Calculated properties

With HSE06//r²SCAN+rVV10, we obtain for (10-10)-oriented β-Si3N4 with HBr adsorbed on its bare surface to an areal density of 0.8 nm⁻² (A = 1.32 nm² per surface cell) (remark: a rebuilt layer, which a real surface needn't reach) an E_VBM − E_vac for the upper half of the slab of -5.80 eV and an E_LUMO − E_vac for the upper half of the slab of -2.84 eV.
With DD-r²SCAN, we obtain for yttrium-site silicon next to yttrium-site germanium in cubic Y2O3 (most stable geometry for each charge state) (remark: not checked against measurements) a relaxation volume of the defect with charge -2, electron chemical potential at the VBM of 4.1 Å^3, a charge-state -2 relaxation volume, Fermi level pinned to the conduction band edge of -5.3 Å^3, a biaxial strain coefficient of the defect formation energy ((001) plane, tensile positive), lowest value over all orientations, charge state -2, Fermi energy at the valence-band edge of -56 meV/%, a maximum dE_f/dε over defect orientations for biaxial tensile strain in the (001) plane, q = -2, EF at the VBM of -32 meV/%, a minimum ∂E_form/∂ε over orientations, uniaxial tension along [110] with lateral relaxation, charge state -2, Fermi level at Ev of -104 meV/% and a max. dE_f/dε over orientations (uniaxial stress ∥ [110], tensile ε > 0, q = -2, EF = E_VBM) of 59 meV/%.
Calculations on the band of the O-H stretch of hydrogen-bonded OH bonded to two Al (one mode per cell) at the reacting site before the step Ru(dmbd)(CO)3 → Ru(dmbd)(CO)2* + CO (dmbd = 2,3-dimethylbutadiene) on hydroxylated α-Al2O3(0001) (15.3 bridging OH/nm²) (A_cell = 1.4 nm²) with GGA-PBEsol (remark: such values missed their lab check in r2SCAN+rVV10) yield a harmonic vibrational wavenumber ν̃ of 3403 cm^-1.
Calculations on Bi on Si's site next to interstitial N in diamond cubic Si [Fd-3m] (charge +1, spin 1/2, about Cs symmetry, nucleus: Bi with 4 Si at 2.64 to 2.77 Å, part of the defect, 3.38 Å from the atom with the most spin) with DD-PBE0 on HSE06 geometries (remark: sensitive to the k-mesh; the isotropic part lacks core polarization) yield an isotropic hyperfine constant a_iso of bismuth-209 of 3327 MHz and a b for ²⁰⁹Bi (A∥ = a + 2b) of 51.8 MHz.
Calculations on a freestanding 3.11-nm-thick (111)-oriented thin film of Ir [Fm-3m] (slab of 14 atomic layers, ordered N adlayer (7.8 atoms/nm²) on the top surface) with PBEsol on rescaled r²SCAN geometries yield an electronic density of states D(EF) per atom of the conducting material of 0.956 states/(eV atom).
Calculations on the gas-phase abstraction ScCp2Cl + GeH3 → ScCp2 + GeH3Cl with PW6B95-D3(BJ)//ωB97X-D3(BJ) (remark: the same calculation in ωB97M-V missed its lab check on transition metals' reaction enthalpies) yield a ΔrH(298 K) of 75.7 kJ/mol.
Calculations on the reaction SnH3* → SnH2* + H* (decomposition of an adsorbed fragment; the group's H moves to a surface Ge atom that is two bonds from its site, and its Sn atom bonds to a surface Ge atom that is two bonds from its site) at the two atoms of one dimer (Ge-SnH3 and Ge-H) on otherwise clean germanium (001)-(2×1) surface (lateral cell area of 2.56 nm²) with HSE06-D3(BJ)//r²SCAN+rVV10 (remark: not checked against measurements; a state with two lone dangling bonds may have a lower, spin-polarized form) yield a ΔE_rxn of -0.37 eV.
Calculations on Te_P-doped InAlP2 (P-4m2) at 1.56% site fraction, 3.4×10²⁰ Te/cm³ (long-range-ordered alloy, regularly spaced neutral dopants, constrained to the pristine r2SCAN cell, no SO coupling) with TASK on r²SCAN geometries (remark: not checked against measurements) yield a free-electron density normalized to the dopant density (n/N_dop) of 1.
With optB88-vdW//rev-vdW-DF2, we obtain for CH3OH* dissociation into CH3* and OH* on Br-precovered Mo(321) (6.3 Br/nm²) (lateral cell area: 1.11 nm²) (remark: not checked against measurements) a ΔE_rxn (species adsorbed separately) of -1.40 eV.
With GGA-PBEsol, we obtain for argon at the Σ13 (320)[001] symmetric tilt boundary of face-centered cubic Cu (solute coverage of one atom per 0.69 nm²) (remark: only its sign in r2SCAN was checked against measurements) a Rice-Wang change in cleavage work per impurity atom (negative when embrittling), impurity at its minimum-energy site on either cleaved surface of -4.37 eV.
Calculations on the reaction NiCl2(g) + H2O(g) → Ni(s) + 1/2 O2(g) + 2 HCl(g) with ωB97M(2) with measured sublimation enthalpies (remark: the same calculation in ωB97M-V missed its lab check) yield a ΔH(298 K) of reaction of 1.42 eV.
With DFT-LDA, we obtain for In-doped polar orthorhombic ZrO2 (Pca2₁) with In on 6.25% of cation sites and charge-compensating vacancies on 1.56% of O sites ((111) epitaxial film, 0% biaxial strain, alloy modeled by one Zr30In2O63 SQS, polarization reversal of 32 formula units along the lowest path found without constraints) (remark: not checked against measurements) a ΔEsw (switching barrier) of 23.8 meV per formula unit.
Calculations on interstitial H near the interface of nitrided SiO2 on Si(110) (depth of 0.5 Å in amorphous SiO2 from interface 1, 1 N neighbor(s) in charge state +1, 1 Si neighbor(s) in charge state -1) with r²SCAN (remark: one site in one model; one charge is only metastable; the H stays a proton, with its electrons on the stack's own atoms; the same calculation in HSE06 missed its lab check) yield a (+1/0) charge transition level above the Si VBM of 1.26 eV.
With r²SCAN+rVV10//rev-vdW-DF2, we obtain for the Langmuir–Hinshelwood step cyclo[CCH(O)CH2CH2CCHCHCH2](a) + O(a) → cyclo[CCH(O)CH2CH2CCHCHCH](a) + OH(a) over Rh(100) (remark: the same calculation in rev-vdW-DF2 missed its lab check) an activation energy relative to the separately adsorbed reactants of 1.18 eV.
With r²SCAN+rVV10, we obtain for a free-standing (011) film of 5 cation layers cut from polar orthorhombic (Pmn21) HfO2 (indexed on a 3.4 × 5.1 × 3.8 Å cell, at -1.5% biaxial strain, bare, faces named by its polarization as cut) (remark: not checked against measurements) an energy of the equally strained parent crystal relative to the unstrained bulk monoclinic (P21/c) phase of 128.8 meV per cation.
Calculations on Zr(NEtMe)4 adsorbed on bare In0.5Ga0.5As(110) (molecularly adsorbed at 0.51 per nm²) with r²SCAN+rVV10 (remark: the alloy is an ordered stand-in) yield a d_min(Zr_ads-As_surf) of 2.90 angstrom, a d_min(N_ads-In_surf) of 2.30 angstrom, a d_min(N_ads-Ga_surf) of 2.10 angstrom, a largest change in zirconium-nitrogen bond length on adsorption of 0.206 angstrom, a largest change in carbon-nitrogen bond length on adsorption of 0.040 angstrom and a largest change in carbon-hydrogen bond length on adsorption of -0.012 angstrom.
Calculations on the aqueous cleavage of the In-O bond of In(OH)2(H2O)-OIn(OH)2(H2O) (a cluster model of In2O3) by water (helped by NH3) (3 further explicit waters, etchant at 1 mol/L, hydrolysis) with r²SCAN-D4/SMD//B3LYP-D4 (remark: this method missed its lab check; rough, as its top isn't a saddle; the metal has fewer neighbors than in many solids, so may react far more easily than its film; the metal may hold too few waters; ωB97M-V's barriers on metals are below measured ones; forms with a further bridge, which can be much lower, were left out) yield a Gibbs free energy barrier at 25 °C (largest rise from the reactants or any preceding minimum) of 34.5 kJ/mol and a log10 of the Eyring rate constant per bond (s⁻¹) at 25 °C and 1 M etchant of 6.7.
With PBEsol on HSE06 geometries, we obtain for Ir on C's site in C [Fd-3m] (charge 0, spin 1/2, about C3v symmetry, nucleus: C with 4 C at 1.50 to 1.56 Å and 1 Ir at 2.50 Å, 2.5 Å from the atom with the most spin, mean of 3 alike) a carbon-13 contact hyperfine coupling of -9.51 MHz, a b(¹³C) (where A∥ = a + 2b) of 0.61 MHz and an atomic spin population (Voronoi partitioning) of 0.009 electrons.
With optB88-vdW//rev-vdW-DF2, we obtain for (CH3)2NNH2(ad) → CH3N(CH2)NH2(ad) + H(ad) on Cp/Ru(0001) (Cp precoverage 1.9 × 10¹⁴ cm⁻²) (lateral cell area: 1.59 nm²) (remark: the same calculation in rev-vdW-DF2 missed its lab check on clean surfaces' barriers; the clean surface's cell may differ in width) a transition-state destabilisation relative to the clean surface, both energies referenced to the gas (positive = less stable) of 0.59 eV.
With rev-vdW-DF2, we obtain for the band of the O-H stretch of OH bonded to Ga (one mode per cell) at the reacting site after the step Ga-O-H* + HfCl4 → Ga-O-HfCl3* + HCl (earlier: GaMe3 binds at O-H and loses Me as CH4, then H2O replaces the grafted group's Me with OH, releasing CH4 (twice)) on α-cristobalite SiO2(101) with 4.9 single silanols per nm² (1.6 nm² cell) (remark: the product may have lower forms) an average length of the stretching bonds of 0.971 angstrom.
Calculations on a SnS-type SiGeSeTe monolayer with Si and Se on top and Ge and Te on the bottom (optimized from a polar starting geometry) with DFT-LDA (remark: not checked against measurements; another form is lower than the polar one) yield an a_armchair of 4.174 angstrom, a lattice constant along the zigzag (ZZ) axis of 3.966 angstrom, a thickness from atomic positions (z_max − z_min) of 2.77 angstrom, a polar shift of the metal sublattice along the armchair direction of 0.308 angstrom and a step in the planar-averaged electrostatic potential, upper vacuum minus lower of -0.322 V.
With ωB97M-V/SMD//B3LYP-D4, we obtain for intermediate no. 3 in the aqueous reaction of the H2PO4⁻ anion that cleaves the Si-N bond of Si(NH2)F2-N(SiH3)2, a silicon-nitride cluster model (3 further explicit waters, etchant at 1 mol/L, associative path; at this point: adduct) a Si-N WBO (bond to leaving group) of 0.63, an intrinsic atomic orbital (IAO) charge on the Si center of 1.84 e and an IAO charge on the leaving N of -1.32 e.
With r²SCAN, we obtain for niobium-site lanthanum in zeta-Nb2O5 a number of unpaired electrons (q = +2) of 0.0, a number of unpaired electrons (q = +1) of 1, a number of unpaired electrons (q = 0) of 0.0, a number of unpaired electrons (q = -2) of 0.0 and a m_loc(La), q = +1, PAW-sphere projection of 0.00 μB.
Calculations on Si3H8* on Si-terminated TaSi2(10-12) precovered by CH3O* at 7.9 nm⁻² (lateral cell area: 1.53 nm²) with optB88-vdW//rev-vdW-DF2 (remark: the same calculation in rev-vdW-DF2 missed its lab check on clean surfaces; the surface itself rearranges; the layer rearranges into a lower form than its reference; an adsorbed state may be short-lived; it may split as it lands; the layer has a lower arrangement that the search missed; the search may have missed a lower arrangement of the layer; may include a further rebuilding of the surface) yield an Ead (negative = bound) of -0.53 eV.
With r²SCAN ΔSCF, we obtain for an O atom (neighbours Zn at 1.92 Å (which has 4 O), Ga at 1.99 Å (5 O), Ga at 2.09 Å (6 O), In at 2.18 Å (6 O)) in amorphous mixed oxide of indium, gallium and zinc in the atomic proportions 1:2:1 (defect-free quenched configuration #8) (remark: not checked against measurements; a learned potential made the glass) an O 1s core-level binding energy shift relative to the O average in the defect-free film of -0.27 eV.
With HSE, we obtain for indium-site titanium next to oxygen-site carbon in cubic In2O3 (most stable geometry for each charge state) (remark: not checked against measurements) a (2+/+) CTL above the VBM of 2.39 eV, a dε(+2/+1)/dP, referenced to the VBM of -20 meV/GPa and a pressure coefficient of the energy separation from the (+2/+1) level up to the CBM of 57 meV/GPa.
With r²SCAN on HSE06 geometries, we obtain for a carbon-on-silicon antisite defect next to a carbon-on-silicon antisite defect in beta-SiC (3C polytype, charge +1, spin 1/2, about Cs symmetry, nucleus: Si with 4 C at 1.88 to 1.92 Å, 4.3 Å from the atom with the most spin) (remark: the isotropic part lacks core polarization) an isotropic ²⁹Si hyperfine parameter A_iso of -14.1 MHz and a silicon-29 dipolar hyperfine coupling constant (A∥ − A_iso)/2 of -2.09 MHz.
With HSE, we obtain for substitutional C on the Si site near the interface of SiO2 on the polar faces of 4H-SiC, model 3 (Si-face (0001) 4H-SiC/SiO2 interface 1, 0.8 Å into the 4H-SiC, 3C+1O coordination) (remark: one site in one model; its rebonding leaves an atom further out short of a bond; this method missed its lab check; includes rebonding) a ΔQ = (Σ mi ΔR_i²)^½ between charge states +2 and 0 of 13.9 amu^½ Å.
With r²SCAN+rVV10, we obtain for SiMe4 adsorbed on bare Pd(111) (molecularly adsorbed at 0.95 per nm²) a total Bader charge summed over the adsorbate atoms, net of nuclear charge of 0.02 e and an adsorbate-induced work function change of -0.55 eV.
With BEEF-vdW on rescaled rev-vdW-DF2 geometries, we obtain for the Ir_Mo defect 0.6 Å beneath the Si-terminated (110) surface of Mo3Si (remark: the same calculation in rev-vdW-DF2 missed its lab check on pure metals) a ΔE_sub (Ir from Ir(s), Mo to Mo(s)) of -0.10 eV and a segregation energy ΔE_seg referenced to a like site 4.1 Å beneath the surface (negative values favour this site) of -0.80 eV.
Calculations on an O atom (bonded to 1 In and 2 Ga; 3.31 Å from the defect) at an O vacancy (charge 0; the missing O was bonded to 3 Ga; nearest metals Ga at 1.4 Å, Ga at 1.7 Å, Ga at 2.4 Å, Ga at 3.5 Å and In at 3.6 Å) in amorphous mixed oxide of indium, gallium and zinc in the atomic proportions 1:4:1 with LAK on r²SCAN geometries (remark: such values missed their lab check; a learned potential made the glass) yield an electric quadrupole coupling constant C_Q of the O-17 nucleus of 5.07 MHz.
With r²SCAN+rVV10 with PBEsol's Born charges and ε∞, we obtain for a rutile TiO2 supercell (16 formula units) with 1 In substituting for Ti and 1 Cl for O (Cm symmetry, lowest in energy of the configurations tested, zero-stress cell, axes as in ideal rutile (a ≤ b), single domain at constant strain and 0 K) (remark: this method missed its lab check; the rutile cell can't hold a distortion that may lower it; a very soft mode makes the permittivity uncertain along one axis; the cell is polar, so this may be a frozen ferroelectric's response; undoped rutile TiO2 comes out much too soft) a ⟨εs⟩ of 187, an a-axis static dielectric constant of 88.5, a total (electronic + ionic) dielectric constant along b of 83.7 and a static permittivity parallel to the c axis of 389.